monoclinic ZrO2 [P21/c], Nb on Zr's site next to Sc on Zr's site, charge -1, spin 1/2, about C1 symmetry, nucleus: Nb with 7 O at 1.96 to 2.31 Å, part of the defect and with the most spin by PBEsol on HSE06 geometries (remark: transition-metal guests' couplings missed their lab check; the orbital term is left out, and may be large) => dipolar ⁹³Nb hyperfine coupling T (A∥ = A_iso + 2T) 93.5 MHz
monoclinic hafnium(IV) oxide [#14], Nb_Hf–Y_Hf center, charge -1, spin 1/2, about C1 symmetry, nucleus: Nb with 7 O at 2.00 to 2.26 Å, part of the defect and with the most spin by r²SCAN on HSE06 geometries (remark: transition-metal guests' couplings missed their lab check; the orbital term is left out, and may be large; in a test radical the isotropic part was over 25% off the all-electron value) => dipolar ⁹³Nb hyperfine coupling T (A∥ = A_iso + 2T) -87.2 MHz